Simulation summary

Compound & Case & Method & Remark & Common logarithm of the high-pressure limiting rate coefficient in cm³ molecule⁻¹ s⁻¹ at 100 °C & Common logarithm of the high-pressure limiting rate coefficient in cm³ molecule⁻¹ s⁻¹ at 200 °C & Common logarithm of the high-pressure limiting rate coefficient in cm³ molecule⁻¹ s⁻¹ at 300 °C & Common logarithm of the high-pressure limiting rate coefficient in cm³ molecule⁻¹ s⁻¹ at 400 °C \\
\hline
homogeneous gas-phase silylation step AlCl3 + SiH4 → Al(SiH3)Cl2 + HCl & - & transition-state theory with Eckart tunneling on PBE0-D3(BJ)//ωB97X-D3(BJ) & not checked against measurements & -31.1 & -27.1 & -24.5 & -22.6 \\
gas-phase reaction Hf(CH3)2Cp2 + cyclo[OSiH2OSiH2OSiH2OSiH2] → Hf(OSiH2OSiH2OSiH2OSiH2CH3)(CH3)Cp2 & second reactant: a molecular model of a siloxane ring of four Si; surface modeled: silica & transition-state theory with Eckart tunneling on PBE0-D3(BJ)//ωB97X-D3(BJ) & not checked against measurements & -28.4 & -26.3 & -24.8 & -23.8 \\
gas-phase ligand exchange Al(CH3CH(CH3)O)(CH3)2 + Si2H6 → AlH(CH3)2 + CH3CH(CH3)OSiH2SiH3 & - & transition-state theory with Eckart tunneling on r2SCAN-D4//ωB97X-D3(BJ) & not checked against measurements; overstated, as the saddle lies below the reactants & -18.5 & -16.7 & -16.1 & -16.0 \\
gas-phase reaction Mo(CO)5 + Si(OH)(NH2)3 → MoH(OSi(NH2)3)(CO)5 & second reactant: a molecular model of a silanol on nitride; surface modeled: silicon nitride & transition-state theory with Eckart tunneling on ωB97M-V//ωB97X-D3(BJ) & not checked against measurements; the pair has a much lower bound form, so the molecule may stay on the site instead & -26.1 & -23.9 & -22.4 & -21.4 \\